Within r2SCAN meta-GGA, LiSc$_2$F$_7$ [#127] is found to have a net magnetic moment of 0.00 μB/atom.
Within r2SCAN meta-GGA, CsBiMo2O8 [Pccm] is found to have a net magnetic moment of 0.00 μB/atom.
Li$_2$ZnTe$_2$ [#72] was studied in r2SCAN+rVV10, where its net magnetic moment equals 0.00 μB/atom.
Within r2SCAN meta-GGA, LaCuSi [#187] is found to have a net magnetic moment of 0.00 μB/atom.
Within r2SCAN meta-GGA, AcRhSi [#129] is found to have a net magnetic moment of 0.00 μB/atom.
Within r2SCAN+rVV10, BiSbCl$_2$ [#12] is found to have a net magnetic moment of 0.00 μB/atom.
LiSr$_2$AgH$_6$ [#123] was studied in r2SCAN meta-GGA, where its net magnetic moment equals 0.00 μB/atom.
CaSiF6 [Fm-3m] was studied in r2SCAN meta-GGA, where its net magnetic moment equals 0.00 μB/atom.
ZnBe(CN$_2$)$_2$ [#8] was studied in r2SCAN meta-GGA, where its net magnetic moment equals 0.00 μB/atom.
Within r2SCAN meta-GGA, Hg5Cl4 [C2/m] is found to have a net magnetic moment of 0.00 μB/atom.
Within r2SCAN meta-GGA, Sc$_3$Ni$_{15}$Rh$_5$P$_6$ [#160] is found to have a net magnetic moment of 0.00 μB/atom.
Within r2SCAN+rVV10, K$_2$Au$_2$SnS$_4$ [#2] is found to have a net magnetic moment of 0.00 μB/atom.
GeSF2 [Cmc21] was studied in r2SCAN+D4, where its net magnetic moment equals 0.00 μB/atom.
Zn(NH$_3$)CN$_2$ [#9] was studied in r2SCAN+rVV10, where its net magnetic moment equals 0.00 μB/atom.
V$_2$O$_5$ [#11] was studied in r2SCAN+rVV10, where its net magnetic moment equals 0.00 μB/atom.
BiAuS$_2$ [#227] was studied in r2SCAN+D4, where its net magnetic moment equals 0.00 μB/atom.